DFT results

| compound | symmetry | system | functional | remark | result |
|---|---|---|---|---|---|
| Ba2CaB2S6 | C2/m | (100) surface, 14.9 Å film | LDA | doubtful: it includes the strain energy of another functional's geometry | specific surface energy 0.58 J/m² |
| Mg2SnSiP4 | I-4, No. 82 | - | r2SCAN | - | formation energy -0.47 eV/atom |
| SiO2 | Pnnm, No. 58 | N_O (site 1 of 3), 6.25% N | LDA | - | net spin magnetic moment per cell 1 Bohr magnetons; maximum local spin moment 0.282 Bohr magnetons |
| (001) TiTa surface | P4/nmm, No. 129 | 12.9 Å film | HSE06 | - | computed electronic band gap 0.00 eV |
| (110) HfZr5In4 surface | P4/mmm, No. 123 | 6.6 Å film | r2SCAN | - | specific surface energy 1.47 J/m² |
| PuRu | Pm-3m | (110) surface, 7.0 Å film | PBEsol | doubtful | specific surface energy 1.39 J/m² |
| (010) Hf6In5Sb surface | Cmmm, No. 65 | 19.8 Å film | r2SCAN | - | specific surface energy 1.32 J/m² |
| Re2SSeTe2 | P-1, No. 2 | 2D sheet, 1 layer | HSE06+D3(BJ) | - | valence band maximum below the vacuum level 5.41 eV |
| (010) ZrCoGe surface | Pnma, No. 62 | 7.8 Å film | r2SCAN | - | DOS within ~0.2 eV of E_F 0.778 states/eV per atom |
| Zn2Si3O8 | C2/m, No. 12 | Cd_Zn, 1 in 6 | AM05 | doubtful: it includes the strain energy of another functional's geometry | substitution energy 1.57 eV |
| Hf4Nb2Al3C3 | C2/c | neutral C interstitial, 24-atom cell, from the pure elements | HSE06 | doubtful: it includes the strain energy of another functional's geometry | formation energy 1.39 eV |
| Sc6As2P3S | P-1, No. 2 | Ti_Sc (next to 1 As, 3 P and 2 S), 1 in 18 | HSE06 | doubtful: it includes the strain energy of another functional's geometry | substitution energy 1.69 eV |